Computed values

InGaZnO$_4$ quenched into the amorphous state at 270 K ps⁻¹, O atom (bonded to 1 Ga and 3 Zn; 3.25 Å from the defect) at an O vacancy (charge 0; the missing O was bonded to 1 In, 1 Ga and 2 Zn; nearest metals In at 1.6 Å, Zn at 1.8 Å, Ga at 2.3 Å, Zn at 2.8 Å and Ga at 3.4 Å) / r2SCAN (remark: not checked against measurements; a learned potential made the glass; with the core hole its sign may differ) / initial-state O 1s binding energy relative to the average for oxygen in the defect-free film 0.31 eV / initial-state O 1s core-level binding energy shift relative to the same atom in the defect-free structure -0.34 eV